Q: What does ωB97M-V/SMD//B3LYP-D4 give for H3PO4-mediated Al–O bond scission in the Al2O3 model cluster AlF2(H2O)-OAl(OH)2(H2O) in water (3 added explicit waters, c(etchant) = 1 mol/L, via initial addition of the new group to the metal) (remark: this method missed its lab check; the metal has fewer neighbors than in many solids, so may react far more easily than its film; the metal may hold too few waters; ωB97M-V's barriers on metals are below measured ones; forms with a further bridge, which can be much lower, were left out)?
A: The gas-phase electronic part of the Gibbs energy barrier at 25 °C is 40.1 kJ/mol, the continuum solvation part of the Gibbs energy barrier at 25 °C is -9.7 kJ/mol, the zero-point part of the Gibbs energy barrier at 25 °C is 2.7 kJ/mol, the thermal enthalpy part of the Gibbs energy barrier at 25 °C is -1.5 kJ/mol and the entropic (-TΔS) part of the Gibbs energy barrier at 25 °C is 3.2 kJ/mol.

Q: What does ωB97M-V/SMD//B3LYP-D4 give for GeH2(OH)–SiH3 + H2O (aqueous Ge–Si cleavage assisted by H3PO4, SiGe cluster model) (3 extra explicit H2O, [etchant] = 1 M, direct route, no adduct) (remark: this method missed its lab check; ωB97M-V's barriers for Ge and SiGe are far above those from measured etch rates)?
A: The gas-phase electronic part of the Gibbs energy barrier at 25 °C is 128.9 kJ/mol, the continuum solvation part of the Gibbs energy barrier at 25 °C is -6.5 kJ/mol, the zero-point part of the Gibbs energy barrier at 25 °C is -3.9 kJ/mol, the thermal enthalpy part of the Gibbs energy barrier at 25 °C is -1.7 kJ/mol and the entropic (-TΔS) part of the Gibbs energy barrier at 25 °C is 55.1 kJ/mol.

Q: What does ωB97M-V/SMD//B3LYP-D4 give for the Si-Si bond-cleavage reaction of SiH2(NH2)-SiH3 with HF in aqueous medium (Si-rich silicon nitride cluster model) (extra explicit waters: 3, etchant: 1 M, mechanism: associative) (remark: this method missed its lab check; probably overstates the barrier, as another protonated group would leave first)?
A: The gas-phase electronic part of the Gibbs energy barrier at 25 °C is 121.9 kJ/mol, the continuum solvation part of the Gibbs energy barrier at 25 °C is -39.8 kJ/mol, the zero-point part of the Gibbs energy barrier at 25 °C is -2.0 kJ/mol, the thermal enthalpy part of the Gibbs energy barrier at 25 °C is -4.5 kJ/mol and the entropic (-TΔS) part of the Gibbs energy barrier at 25 °C is 9.1 kJ/mol.

Q: What does ωB97M-V/SMD//B3LYP-D4 give for the aqueous cleavage of the Ge-Si bond of GeH2(SiH3)-SiH3 (a cluster model of SiGe) by HF2⁻ (1 further explicit water, etchant at 1 mol/L, direct path with no adduct) (remark: this method missed its lab check; with so few waters the barrier may be far off; ωB97M-V's barriers for Ge and SiGe are far above those from measured etch rates)?
A: The gas-phase electronic part of the Gibbs energy barrier at 25 °C is 55.1 kJ/mol, the continuum solvation part of the Gibbs energy barrier at 25 °C is 64.9 kJ/mol, the zero-point part of the Gibbs energy barrier at 25 °C is -8.4 kJ/mol, the thermal enthalpy part of the Gibbs energy barrier at 25 °C is 4.4 kJ/mol and the entropic (-TΔS) part of the Gibbs energy barrier at 25 °C is 38.3 kJ/mol.

Task: estimate the ωB97M-V/SMD//B3LYP-D4 result for Si-Si bond cleavage in SiF3-SiH2SiH3 (a cluster model of silicon) by OH⁻ in aqueous solution (extra explicit waters: 3, etchant: 1 M, mechanism: associative) (remark: this method missed its lab check).
Answer: gas-phase electronic part of the Gibbs energy barrier at 25 °C 28.6 kJ/mol, continuum solvation part of the Gibbs energy barrier at 25 °C 39.8 kJ/mol, zero-point part of the Gibbs energy barrier at 25 °C -7.4 kJ/mol, thermal enthalpy part of the Gibbs energy barrier at 25 °C -0.6 kJ/mol and entropic (-TΔS) part of the Gibbs energy barrier at 25 °C 1.2 kJ/mol

Q: What does ωB97M-V/SMD//B3LYP-D4 give for the aqueous cleavage of the Hf-O bond of Hf(OH)3-OZr(OH)3 (a cluster model of doped or mixed HfO2) by HF2⁻ (3 further explicit waters, etchant at 1 mol/L, a path on which the metal first binds the new group) (remark: this method missed its lab check; the metal has fewer neighbors than in many solids, so may react far more easily than its film; the metal may hold too few waters; ωB97M-V's barriers on metals are below measured ones; forms with a further bridge, which can be much lower, were left out)?
A: The gas-phase electronic part of the Gibbs energy barrier at 25 °C is 46.6 kJ/mol, the continuum solvation part of the Gibbs energy barrier at 25 °C is 6.9 kJ/mol, the zero-point part of the Gibbs energy barrier at 25 °C is -0.9 kJ/mol, the thermal enthalpy part of the Gibbs energy barrier at 25 °C is -2.6 kJ/mol and the entropic (-TΔS) part of the Gibbs energy barrier at 25 °C is 4.6 kJ/mol.

Q: What does ωB97M-V/SMD//B3LYP-D4 give for rupture of the Ga–O linkage of Ga(OH)2(H2O)-OGa(OH)2(H2O) (a molecular model of Ga2O3) in water on attack by HO2⁻ (whose O–O linkage stays intact) (3 added explicit waters, c(etchant) = 1 mol/L, via initial addition of the new group to the metal) (remark: this method missed its lab check; the metal has fewer neighbors than in many solids, so may react far more easily than its film; the metal may hold too few waters; ωB97M-V's barriers on metals are below measured ones; forms with a further bridge, which can be much lower, were left out)?
A: The gas-phase electronic part of the Gibbs energy barrier at 25 °C is 32.6 kJ/mol, the continuum solvation part of the Gibbs energy barrier at 25 °C is 7.6 kJ/mol, the zero-point part of the Gibbs energy barrier at 25 °C is -5.0 kJ/mol, the thermal enthalpy part of the Gibbs energy barrier at 25 °C is -0.3 kJ/mol and the entropic (-TΔS) part of the Gibbs energy barrier at 25 °C is 0.3 kJ/mol.

Task: estimate the ωB97M-V/SMD//B3LYP-D4 result for the aqueous cleavage of the Si-Ge bond of SiH2(OH)-Ge(SiH3)3 (a cluster model of SiGe) by HF2⁻ (3 further explicit waters, etchant at 1 mol/L, associative path) (remark: this method missed its lab check; rough, as its top isn't a saddle; ωB97M-V's barriers for Ge and SiGe are far above those from measured etch rates).
Answer: gas-phase electronic part of the Gibbs energy barrier at 25 °C -100.2 kJ/mol, continuum solvation part of the Gibbs energy barrier at 25 °C 66.4 kJ/mol, zero-point part of the Gibbs energy barrier at 25 °C 13.1 kJ/mol, thermal enthalpy part of the Gibbs energy barrier at 25 °C 0.4 kJ/mol and entropic (-TΔS) part of the Gibbs energy barrier at 25 °C 55.7 kJ/mol

Q: What does ωB97M-V/SMD//B3LYP-D4 give for the aqueous cleavage of the Si-Si bond of SiH-Si at a corner of a ten-atom cage cut from silicon and capped with H, as on a (111) face (a cluster model of silicon) by HF2⁻ with NH4⁺ (3 further explicit waters, etchant at 1 mol/L, its parts already together, associative path) (remark: this method missed its lab check; rough, as its top isn't a saddle)?
A: The gas-phase electronic part of the Gibbs energy barrier at 25 °C is 104.1 kJ/mol, the continuum solvation part of the Gibbs energy barrier at 25 °C is -37.9 kJ/mol, the zero-point part of the Gibbs energy barrier at 25 °C is -0.3 kJ/mol, the thermal enthalpy part of the Gibbs energy barrier at 25 °C is 2.8 kJ/mol and the entropic (-TΔS) part of the Gibbs energy barrier at 25 °C is 46.7 kJ/mol.

Task: estimate the ωB97M-V/SMD//B3LYP-D4 result for the aqueous cleavage of the Hf-N bond of HfF3-NHHf(OH)3 (a cluster model of the oxidised surface of a nitride of Hf) by acid hydrolysis with H3O⁺ (3 further explicit waters, etchant at 1 mol/L, hydrolysis) (remark: this method missed its lab check; the metal has fewer neighbors than in many solids, so may react far more easily than its film; the metal may hold too few waters; ωB97M-V's barriers on metals are below measured ones; forms with a further bridge, which can be much lower, were left out).
Answer: gas-phase electronic part of the Gibbs energy barrier at 25 °C 80.7 kJ/mol, continuum solvation part of the Gibbs energy barrier at 25 °C -2.3 kJ/mol, zero-point part of the Gibbs energy barrier at 25 °C -4.2 kJ/mol, thermal enthalpy part of the Gibbs energy barrier at 25 °C -0.7 kJ/mol and entropic (-TΔS) part of the Gibbs energy barrier at 25 °C 0.8 kJ/mol

Task: estimate the ωB97M-V/SMD//B3LYP-D4 result for aqueous-phase rupture of the Si–N linkage in Si(CH3)3-NHSiH3, a cluster mimicking SiCN, by OH⁻ in the presence of N(CH3)4⁺ (extra explicit H2O: 3, etchant: 1 mol/L, preassociated, mechanism: associative) (remark: this method missed its lab check; ωB97M-V's Si-N barriers are far below those from measured etch rates).
Answer: gas-phase electronic part of the Gibbs energy barrier at 25 °C -28.0 kJ/mol, continuum solvation part of the Gibbs energy barrier at 25 °C 54.0 kJ/mol, zero-point part of the Gibbs energy barrier at 25 °C 4.7 kJ/mol, thermal enthalpy part of the Gibbs energy barrier at 25 °C -2.3 kJ/mol and entropic (-TΔS) part of the Gibbs energy barrier at 25 °C 60.3 kJ/mol

Q: What does ωB97M-V/SMD//B3LYP-D4 give for H3O⁺-mediated hydrolytic cleavage of the Si-O linkage in Si(CH2CH2CF3)(CH3)2-OSiH3, a cluster model for a silylated oxide or low-k dielectric film, in water (extra explicit waters: 3, etchant: 1 M, mechanism: associative) (remark: this method missed its lab check; probably too high, as the hydronium must stay beside the bond)?
A: The gas-phase electronic part of the Gibbs energy barrier at 25 °C is 4.6 kJ/mol, the continuum solvation part of the Gibbs energy barrier at 25 °C is 26.5 kJ/mol, the zero-point part of the Gibbs energy barrier at 25 °C is 8.5 kJ/mol, the thermal enthalpy part of the Gibbs energy barrier at 25 °C is -1.1 kJ/mol and the entropic (-TΔS) part of the Gibbs energy barrier at 25 °C is 59.2 kJ/mol.

Task: estimate the ωB97M-V/SMD//B3LYP-D4 result for the Si–Cl bond-breaking reaction in water between HF and the Si(SiH3)3–Cl cluster model of halogen-etched Si (extra explicit waters: 4, etchant: 1 M, mechanism: associative) (remark: this method missed its lab check).
Answer: gas-phase electronic part of the Gibbs energy barrier at 25 °C 1.3 kJ/mol, continuum solvation part of the Gibbs energy barrier at 25 °C -43.2 kJ/mol, zero-point part of the Gibbs energy barrier at 25 °C 15.8 kJ/mol, thermal enthalpy part of the Gibbs energy barrier at 25 °C -2.9 kJ/mol and entropic (-TΔS) part of the Gibbs energy barrier at 25 °C 63.3 kJ/mol

Task: estimate the ωB97M-V/SMD//B3LYP-D4 result for the aqueous cleavage of the Si-O bond of Si(CH3)F2-OSiH3 (a cluster model of a low-k organosilicate) by HF (3 further explicit waters, etchant at 1 mol/L, associative path) (remark: this method missed its lab check).
Answer: gas-phase electronic part of the Gibbs energy barrier at 25 °C 28.9 kJ/mol, continuum solvation part of the Gibbs energy barrier at 25 °C -33.0 kJ/mol, zero-point part of the Gibbs energy barrier at 25 °C 2.3 kJ/mol, thermal enthalpy part of the Gibbs energy barrier at 25 °C -1.3 kJ/mol and entropic (-TΔS) part of the Gibbs energy barrier at 25 °C 55.2 kJ/mol

Q: What does ωB97M-V/SMD//B3LYP-D4 give for the aqueous cleavage of the Si-Si bond of Si(OH)F-Si on an edge of a ten-atom silicon cage capped with H, as on a (100) face (a cluster model of silicon), by OH⁻ with N(CH3)4⁺ (extra explicit H2O: 3, etchant: 1 mol/L, preassociated, mechanism: associative) (remark: this method missed its lab check)?
A: The gas-phase electronic part of the Gibbs energy barrier at 25 °C is 91.1 kJ/mol, the continuum solvation part of the Gibbs energy barrier at 25 °C is -31.0 kJ/mol, the zero-point part of the Gibbs energy barrier at 25 °C is -10.4 kJ/mol, the thermal enthalpy part of the Gibbs energy barrier at 25 °C is -4.1 kJ/mol and the entropic (-TΔS) part of the Gibbs energy barrier at 25 °C is 10.3 kJ/mol.

Task: estimate the ωB97M-V/SMD//B3LYP-D4 result for HF-mediated Al–N bond scission in the AlN model cluster AlCl2(H2O)-NH2 in water (3 added explicit waters, c(etchant) = 1 mol/L, via initial addition of the new group to the metal) (remark: this method missed its lab check; the metal has fewer neighbors than in many solids, so may react far more easily than its film; the metal may hold too few waters; ωB97M-V's barriers on metals are below measured ones).
Answer: gas-phase electronic part of the Gibbs energy barrier at 25 °C 100.9 kJ/mol, continuum solvation part of the Gibbs energy barrier at 25 °C -35.0 kJ/mol, zero-point part of the Gibbs energy barrier at 25 °C -7.0 kJ/mol, thermal enthalpy part of the Gibbs energy barrier at 25 °C 0.7 kJ/mol and entropic (-TΔS) part of the Gibbs energy barrier at 25 °C -2.1 kJ/mol